Calculated properties

Hf1 S5 Sr2 Zn1 (space group No. 36) | DFT (r2SCAN) | electron Frohlich coupling: 2.27 | electron polaron binding: 68 meV | electron polaron mass: 0.96 m_e | hole Frohlich coupling: 2.61 | hole polaron binding: 79 meV | hole polaron mass: 1.5 m_e
Ga2 Te3 (space group No. 109) | r²SCAN+rVV10 and r²SCAN | electron Frohlich coupling: 0.524 | electron polaron binding: 11 meV | electron polaron mass: 0.39 m_e | hole Frohlich coupling: 0.638 | hole polaron binding: 13 meV | hole polaron mass: 0.66 m_e
NaScSi2O6 (space group C2/c) | DFT (r2SCAN) | electron Frohlich coupling: 7.82 | hole Frohlich coupling: 4.28 | hole polaron binding: 364 meV | hole polaron mass: 6.9 m_e | mean longitudinal polar phonon: 80 meV
As1 B1 Ba3 O3 (space group No. 194) | DFT (r2SCAN) | electron Frohlich coupling: 2.95 | electron polaron binding: 99 meV | electron polaron mass: 2.1 m_e | hole Frohlich coupling: 3.37 | hole polaron binding: 115 meV | mean longitudinal polar phonon: 32 meV